Simulation summary

[RPBE] single Al adatom at an A-type step on Al(111) with 50% Ti in the edge row, at every other site (remark: probably depends on the cell's size; the slab's magnetism may be an artefact; the added element's arrangement is assumed): energy at the lower step edge relative to the terrace = -0.718 eV
[optB88-vdW//rev-vdW-DF2] Si2H6* → SiH3SiH2* + H* on Co/Si-terminated CoSi(100) with 4.3 preadsorbed PF3 per nm², in-plane cell area 1.17 nm² (remark: not checked against measurements): reaction energy E_rxn, non-interacting separate adsorbates = 0.20 eV
[r2SCAN+rVV10] Q³ α-cristobalite SiO2(101) surface (4.9 SiOH nm⁻²), band of the O-H stretch of OH bonded to Si (one mode per cell) at the reacting site before the step B-O-H* + HfCl4 → B-O-HfCl3* + HCl (earlier: BCl3 binds at O-H and loses Cl as HCl, then H2O replaces the grafted group's Cl with OH, releasing HCl (twice)), in-plane cell area of 1.6 nm²: ⟨d⟩ of the stretching bonds = 0.965 angstrom, bond-parallel Cartesian force constant k∥ between the two bonded atoms = 48.8 eV/Å²
[optB86b-vdW on r2SCAN geometries] NiSi2 (space group Fm-3m), Cu migration by the vacancy mechanism, on Si's site, paired with a vacancy of Si (remark: not checked against measurements): solute–vacancy binding energy (positive = attractive) = -0.26 eV
[DFT (r2SCAN)] cubic RuSi (ruthenium monosilicide) (space group Pm-3m), shear plane (123), shear direction [-1-11], remaining stresses zero: strain normal to the shear plane at 1.4% shear strain = -0.3 %, strain normal to the shear plane at 3.5% shear strain = -0.6 %, strain normal to the shear plane at 7% shear strain = -0.7 %, strain normal to the shear plane at 10.5% shear strain = -0.5 %, strain normal to the shear plane at 14% shear strain = 0.1 %
[rev-vdW-DF2] Hf(HF)(NH)F2 on Hf/N-terminated HfN(100) (remark: some starts fell apart, so it may be short-lived): total net Bader charge summed over the adsorbate atoms = -0.86 e, work function change upon adsorption at one adsorbate per 1.03 nm² = 0.44 eV, highest harmonic vibrational frequency of the adsorbate = 3438 cm⁻¹
[G0W0@ωB97X-D3(BJ)//ωB97X-D3(BJ)] gaseous COS, name: carbonyl sulfide (remark: not checked against measurements): BE of occupied level 5 (levels counted from the highest, degeneracies grouped) = 25.3 eV, BE of occupied level 6 (levels counted from the highest, degeneracies grouped) = 35.0 eV
[ωB97M-V//ωB97X-D3(BJ)] RuF5 + CH3CH(CH3)OH → Ru(CH3CH(CH3)O)F4 + HF (protonolysis, gas phase) (remark: this method missed its lab check on activation energies; the saddle lies below the separated products): 298 K activation enthalpy along the spin-quartet route from the free reactants = -95.2 kJ mol⁻¹